Simulation summary

Within optB88-vdW//rev-vdW-DF2, SiH3SiH2 adsorbed on Ir(111) precovered with 1.9 hfac per nm² (1.61 nm² cell, hfac: hexafluoroacetylacetonate) (remark: the same calculation in rev-vdW-DF2 missed its lab check on clean surfaces; an adsorbed state may be short-lived; only a state on top of the layer, and a chemisorbed one may have been missed) is found to have a ΔE_form (ref. SiH₄(g) and H₂(g)) of 1.40 eV.
CH₂ adsorbate on Al/Cu-terminated η2-CuAl(001) slab (axes b < c < a) was studied in r²SCAN+rVV10//rev-vdW-DF2 (remark: the same calculation in rev-vdW-DF2 missed its lab check), where its ΔE_form (ref. CH₄(g) and H₂(g)) equals 0.88 eV.
Within rev-vdW-DF2, CCHCCC adsorbed on RuAl(110) exposing both Al and Ru atoms (remark: this method missed its lab check) is found to have a ΔE_form (ref. CH₄(g) and H₂(g)) of 6.97 eV.
MeCp adsorbed on Rh(100) was studied in rev-vdW-DF2 (remark: this method missed its lab check), where its ΔE_form (ref. CH₄(g) and H₂(g)) equals 3.60 eV.
a Si vacancy near the SiO₂/Si₀.₇₅Ge₀.₂₅(001) interface (Si₀.₇₅Ge₀.₂₅ strained to Si) (in Si₀.₇₅Ge₀.₂₅, 3.5 Å off interface 1, site with 1 Ge and 3 Si bonds, EF − E_VBM(Si₀.₇₅Ge₀.₂₅) = 0, Si as reservoir) was studied in HISS (remark: one site in one model; a nearby site is lower; a lower state of another sort isn't counted; not checked against measurements), where its E_f (q = +1) equals 4.61 eV and its E_f (q = -2) equals 6.18 eV.
Within HSE, interstitial B near the interface of amorphous SiO2 on amorphous InGaZnO4 (0.6 Å into the amorphous SiO2 from interface 2, bonded to 3 O at charge +3, bonded to 3 O at charge +1, Fermi level at the VBM of amorphous InGaZnO4, against α-rhombohedral B) (remark: one site in one model; includes a wider rearrangement of the stack; the defect moves or rebonds away from this site; not converged with the cell's size; an unsure charge correction; not checked against measurements) is found to have an E_f (q = +3) of -9.46 eV.
Within optB88-vdW//rev-vdW-DF2, adsorbed O atom on I-precovered Mo(321), I precoverage 5.4 × 10¹⁴ cm⁻² (surface cell area 1.11 nm²) (remark: the same calculation in rev-vdW-DF2 missed its lab check on clean surfaces) is found to have a ΔE_form (ref. H₂O(g) and H₂(g)) of -1.34 eV and an adsorption energy penalty vs. the clean surface (positive = weaker binding) of 0.55 eV.
Within HISS, interstitial H near the interface of amorphous Al2O3 on ZnO(11-20) (0.8 Å into the ZnO from interface 1, bonded to 1 O at charge +1, bonded to 2 Zn at charge -1, Fermi level at the VBM of ZnO, against H2 molecules) (remark: one site in one model; not converged with the cell's size; its depth differs with its charge; not checked against measurements) is found to have an E_f (q = +1) of -2.83 eV.
SiHCl₂ adsorbed on Si-terminated IrSi(011) (axes b < a < c) precovered with 5.1 F per nm² (surface cell area 1.57 nm²) was studied in optB88-vdW//rev-vdW-DF2 (remark: the same calculation in rev-vdW-DF2 missed its lab check on clean surfaces), where its formation energy (gas-phase references: HCl, SiH₄, H₂) equals -3.00 eV.
Within r²SCAN+rVV10//rev-vdW-DF2, SiH₃(ads) on HfSi(210) (Si-term., b < c < a) (remark: the same calculation in rev-vdW-DF2 missed its lab check) is found to have a ΔE_form (ref. SiH₄(g) and H₂(g)) of -1.09 eV.
Cl interstitial in amorphous In-Ga-O (In:Ga = 3:1) (at a site where it rests at charge -1 as a chloride ion, with Cl bonded to In at 2.63 Å, In at 2.63 Å, In at 2.75 Å, In at 2.85 Å, Fermi level at the conduction band minimum, against ½Cl2) was studied in DD-PBE0 (remark: a learned potential made the glass; not checked against measurements; one site in one model; includes a lasting rearrangement of the glass), where its E_f (q = -1) equals -0.27 eV.
Within r²SCAN, P_In near the Al₂O₃/In-terminated InP(001) interface (0.9 Å into the InP from interface 1, the upper cation-terminated (001) face of InP against Al2O3, at a site bonded to 2 O + 2 P, Fermi level at the VBM of InP, against black P and tetragonal In) (remark: one site in one model; includes a wider rearrangement of the stack; not converged with the cell's size; not checked against measurements) is found to have an E_f (q = -1) of 2.24 eV.
Within HSE, an interstitial O atom close to the interface between SiO₂ and 4H-SiC(112̄0) (1.7 Å into the 4H-SiC from interface 2, bonded to 3 Si at charge +2, bonded to 1 C + 1 Si at charge -2, Fermi level at the VBM of 4H-SiC, against O2 molecules) (remark: one site in one model; includes a wider rearrangement of the stack; the defect moves or rebonds away from this site; not converged with the cell's size; not checked against measurements) is found to have an E_f (q = +2) of -3.11 eV.
Within optB88-vdW//rev-vdW-DF2, HCOO adsorbed on Ru(0001) precovered with 5.9 Cl per nm² (1.02 nm² cell) (remark: the same calculation in rev-vdW-DF2 missed its lab check on clean surfaces) is found to have a formation energy (gas-phase references: H₂O, CH₄, H₂) of 0.67 eV and an adsorption energy penalty vs. the clean surface (positive = weaker binding) of 0.14 eV.
Within HSE, interstitial O near the interface of amorphous Al2O3 on amorphous SiO2 (2.7 Å into the amorphous Al2O3 from interface 1, bonded to 1 Al + 1 Si at charge 0, bonded to 3 Al at charge -2, Fermi level at the VBM of amorphous Al2O3, against O2 molecules) (remark: one site in one model; the defect moves or rebonds away from this site; not checked against measurements) is found to have an E_f (q = 0) of 1.36 eV.
Within r²SCAN+rVV10//rev-vdW-DF2, SiHI₂ on the Si-terminated (110) surface of Mo₃Si precovered with 5.9 O/nm² (surface cell area 1.35 nm²) (remark: the same calculation in rev-vdW-DF2 missed its lab check on clean surfaces; the layer rearranges into a higher form than its reference, and a lower one may exist) is found to have a formation energy (gas-phase references: HI, SiH₄, H₂) of -3.12 eV.
an As vacancy close to the interface between Al₂O₃ and the As-terminated In₀.₅Ga₀.₅As(001) surface (1.1 Å into the In0.5Ga0.5As from interface 1, the upper As-terminated (001) face of In0.5Ga0.5As against Al2O3, at a site bonded to 1 Al + 1 Ga + 1 In, Fermi level at the VBM of In0.5Ga0.5As, against grey As) was studied in HISS (remark: one site in one model; not converged with the cell's size; not checked against measurements), where its E_f (q = +3) equals -0.05 eV, its E_f (q = +2) equals 0.61 eV and its E_f (q = +1) equals 0.72 eV.
Within rev-vdW-DF2, AlH2Cp adsorbed on Al-terminated Ni2Al3(10-11) (remark: this method missed its lab check; an adsorbate's ring lies on the surface, and has nearly left its metal) is found to have a formation energy (against AlH2Cp(g)) of -2.37 eV and a formation energy referenced to solid Al and gas-phase CH₄ and H₂ of 4.22 eV.
Within HISS, an O vacancy near the interface of amorphous La2O3 on amorphous SiO2 (4.0 Å into the amorphous La2O3 from interface 2, at a site bonded to 4 La, Fermi level at the VBM of amorphous La2O3, against O2 molecules) (remark: one site in one model; the defect moves or rebonds away from this site; not converged with the cell's size; a lower structure may be missing; not checked against measurements) is found to have an E_f (q = +2) of -2.87 eV.
a Ga vacancy near the SiO₂ interface on both polar faces of Al₀.₂₅Ga₀.₇₅N (3.9 Å into the Al0.25Ga0.75N from interface 2, the N face, (000-1), of Al0.25Ga0.75N against SiO2, at a site bonded to 4 N, Fermi level at the VBM of Al0.25Ga0.75N, against α-Ga) was studied in r²SCAN (remark: one site in one model; a broken-symmetry spin state; not checked against measurements), where its E_f (q = +1) equals 7.15 eV.
Within r²SCAN+rVV10//rev-vdW-DF2, atomic O on mixed-terminated (Al/Rh) RhAl(110) pre-dosed with 8.9 O per nm² (surface cell area 1.01 nm²) (remark: the same calculation in rev-vdW-DF2 missed its lab check on clean surfaces; the surface itself rearranges; the layer rearranges into a higher form than its reference, and a lower one may exist; may include a further rebuilding of the surface) is found to have a ΔE_form (ref. H₂O(g) and H₂(g)) of -0.30 eV and an adsorption energy penalty vs. the clean surface (positive = weaker binding) of 0.29 eV.
oxygen vacancy near the HfO₂/GaN(0001) interface (0.8 Å into the amorphous HfO2 from interface 1, the Ga face, (0001), of GaN against HfO2, at a site bonded to 1 Ga + 2 Hf, Fermi level at the VBM of GaN, against O2 molecules) was studied in HSE (remark: one site in one model; includes a wider rearrangement of the stack; not converged with the cell's size; a lower structure may be missing; not checked against measurements), where its E_f (q = +2) equals 0.81 eV.
Within optB88-vdW//rev-vdW-DF2, Al(C₂H₅)₃Br on the Al-terminated (110) surface of D0₂₃ ZrAl₃ (remark: the same calculation in rev-vdW-DF2 missed its lab check) is found to have a formation energy taking Al(s), HBr(g), CH₄(g) and H₂(g) as the reference states of 1.28 eV.
SiHI₂ on the Si-terminated (111) surface of CoSi₂ precovered with 5.4 Co/nm² (surface cell area 1.12 nm²) was studied in r²SCAN+rVV10//rev-vdW-DF2 (remark: the same calculation in rev-vdW-DF2 missed its lab check on clean surfaces; may include the slab's own magnetism), where its formation energy (gas-phase references: HI, SiH₄, H₂) equals -4.67 eV.
an interstitial N₂ in amorphous InGaZnO_x (In:Ga:Zn = 2:1:2) (at a void-edge site hosting molecular N₂ at q = 0, neither N coordinated to a metal, EF = EC, N₂ gas reference) was studied in r²SCAN (remark: a learned potential made the glass; not checked against measurements; without dispersion; one site in one model; includes a lasting rearrangement of the glass), where its E_f (q = 0) equals 1.11 eV.
V_O near the interface of orthorhombic Hf₀.₅Zr₀.₅O₂ with its (100) face on amorphous Al₂O₃ (5.1 Å into the amorphous Al2O3 from interface 1, at a site bonded to 3 Al, Fermi level at the VBM of orthorhombic Hf0.5Zr0.5O2, against O2 molecules) was studied in r²SCAN (remark: one site in one model; not checked against measurements), where its E_f (q = +1) equals 3.43 eV and its E_f (q = 0) equals 6.93 eV.
Within r²SCAN+rVV10//rev-vdW-DF2, CH₂CHCHC adsorbed on Al/Cu-terminated θ-CuAl₂ (101) slab (remark: the same calculation in rev-vdW-DF2 missed its lab check; the surface itself rearranges) is found to have a ΔE_form (ref. CH₄(g) and H₂(g)) of 5.33 eV.
Within r²SCAN+rVV10//rev-vdW-DF2, atomic H adsorbed on Ru/Si-terminated CsCl-type RuSi(110) precovered with 12.3 H per nm² (0.97 nm² cell) (remark: the same calculation in rev-vdW-DF2 missed its lab check on clean surfaces) is found to have an energy of formation from H₂(g) of -0.15 eV and an adsorption energy penalty vs. the clean surface (positive = weaker binding) of 0.13 eV.
interstitial hydrogen near the SiO₂/Ge(001) heterointerface (4.2 Å deep on the Ge side of interface 2, 2 Ge bonds for q = +1, 1 Ge bonds for q = -1, EF = E_VBM(Ge), μ from H₂ molecules) was studied in HISS (remark: one site in one model; not checked against measurements), where its E_f (q = 0) equals 1.47 eV.
Within r²SCAN+rVV10//rev-vdW-DF2, CH₂ adsorbed on the CH₃-precovered Si-terminated NiSi₂(111) surface (5.2 CH₃/nm²) (surface cell area 1.15 nm²) (remark: the same calculation in rev-vdW-DF2 missed its lab check on clean surfaces) is found to have a ΔE_form (ref. CH₄(g) and H₂(g)) of 1.12 eV and an adsorption energy penalty vs. the clean surface (positive = weaker binding) of -0.01 eV.
O_i near the o-Hf₀.₅Zr₀.₅O₂(100)/a-SiO₂ interface (1.6 Å into the orthorhombic Hf0.5Zr0.5O2 from interface 2, bonded to 2 Hf + 1 O + 1 Zr at charge +2, bonded to 1 Hf + 2 Zr at charge -2, Fermi level at the VBM of orthorhombic Hf0.5Zr0.5O2, against O2 molecules) was studied in HSE (remark: one site in one model; not checked against measurements), where its E_f (q = +1) equals -0.08 eV and its E_f (q = 0) equals 0.95 eV.